Calculations on adsorbed H2O on β-phase Mo2N(001) with a mixed Mo–N termination with rev-vdW-DF2 yield a ΔZPE_ads of 0.08 eV, a q_Bader(ads) of -0.01 e, a change in work function due to adsorption of one adsorbate per 1.08 nm² of -0.33 eV and a highest harmonic vibrational frequency of the adsorbate of 3602 cm^-1. With r²SCAN+rVV10, we obtain for polar orthorhombic (Pca21) Hf0.5Zr0.5O2 with Si on 6.25% of the cation sites ((111) film at -2% biaxial strain, one quasi-random Hf15Zr15Si2O64 cell) an effective coordination number of silicon of 5.2, a d_mean(Si), bond length of 1.787 angstrom, an effective coordination number of hafnium of 6.3, a d_mean(Hf), bond length of 2.102 angstrom, an effective coordination number of zirconium of 6.5 and a d_mean(Zr), bond length of 2.123 angstrom. With r²SCAN+rVV10 on rev-vdW-DF2 geometries, we obtain for single Re atom on freestanding monolayer 1H-TaS2 with a V_Ta defect (remark: not checked against measurements; the top is a crossing of two electronic states; a trap on the path costs more to leave; leaving the opening costs more; noisy, as this method makes the sheet falsely magnetic; this method shows no barrier at that structure) a ΔE‡ for passage through the sheet, relative to the landing site of -0.10 eV. Calculations on a C atom (in a molecule with no bond to the surface; bonded to 2 H and 2 C; one of 2 alike) of intact adsorbed (benzene)(1,3-cyclohexadiene)ruthenium on α-cristobalite SiO2(101) with 4.9 single silanols per nm² (coverage 0.61 per nm²) with PBEsol ΔSCF on r²SCAN+rVV10 geometries (remark: its lab check passed, but had no case like this) yield a C 1s BE (vs. E_vac of the adsorbate-free surface, one-point calibration to experiment) of 290.07 eV.